stibnite (diantimony trisulfide), Al_Sb defect, site 4c at 0.35 0.25 0.97 / r2SCAN+rVV10 with HSE06 band edges (remark: further charges may be stable) / ZPL energy for hole capture by the -2 charge state 1.32 eV / Franck–Condon relaxation energy on hole trapping by the -2 charge state 0.68 eV / ⟨ħω⟩ (h⁺ capture, initial q = -2) 13 meV / lower-bound Huang-Rhys factor for capture of a hole by the defect with charge -2 54.1 / classical activation barrier to radiationless hole capture at a centre of charge -2 0.15 eV / photoluminescence peak energy for radiative recombination of a valence-band hole with the defect in charge state -2 0.64 eV
α-aluminum(III) oxide, V_Al defect / HSE06 / ZPL of the conduction-band-to-defect transition (initial charge state -2) 5.69 eV / dFC (electron capture, initial charge state -2) 1.58 eV / avg. phonon energy (e⁻ capture at q = -2) 81 meV / HR factor S, lower limit (e⁻ capture, charge state -2) 19.4 / classical nonradiative multiphonon (NMP) barrier for electron capture in charge state -2 2.68 eV / luminescence peak if a centre of charge -2 captures an electron radiatively 4.11 eV
rock-salt barium monosulfide, O_S defect / r2SCAN+rVV10 with HSE06 band edges / ZPL of the conduction-band-to-defect transition (initial charge state +1) 2.68 eV / dFC (electron capture, initial charge state +1) 0.66 eV / avg. phonon energy (e⁻ capture at q = +1) 18 meV / HR factor S, lower limit (e⁻ capture, charge state +1) 37.0 / classical nonradiative multiphonon (NMP) barrier for electron capture in charge state +1 1.56 eV / luminescence peak if a centre of charge +1 captures an electron radiatively 2.02 eV
ordered Sc0.125Al0.875N (Cm, no. 8), Mg_Sc defect / DD-RSH-CAM (remark: further charges may be stable) / ZPL of the conduction-band-to-defect transition (initial charge state 0) 4.54 eV / dFC (electron capture, initial charge state 0) 0.89 eV / avg. phonon energy (e⁻ capture at q = 0) 74 meV / HR factor S, lower limit (e⁻ capture, charge state 0) 12.1 / classical nonradiative multiphonon (NMP) barrier for electron capture in charge state 0 3.74 eV / luminescence peak if a centre of charge 0 captures an electron radiatively 3.65 eV